Simulation summary

According to r2SCAN, a Ga atom (bonded to 4 O; 3.49 Å from the defect) at an O vacancy (charge 0; the missing O was bonded to 1 Ga and 3 Zn; nearest metals Zn at 1.5 Å, Ga at 1.6 Å, Zn at 2.0 Å, Zn at 2.7 Å and Zn at 3.5 Å) in a-In–Ga–Zn–O with cation ratio In:Ga:Zn = 1:3:6 (remark: not checked against measurements; a learned potential made the glass; with the core hole its sign may differ) has an initial-state Ga 1s core-level shift (CLS) from the mean Ga binding energy in the defect-free film of -0.10 eV and an initial-state Ga 1s core-level shift (CLS) from the same atom's binding energy in the pristine structure of -0.05 eV.